Ta replacing Cu (Ta_Cu) in Sr2CuO3 in #71 (site fraction 1/5) was studied in HSE06, where its density of states within about 0.4 eV of the Fermi energy equals 0.116 states/eV per atom.

Within LDA, Zr6NO in #148 is found to have a density of states within about 0.4 eV of the Fermi energy of 0.735 states/eV per atom.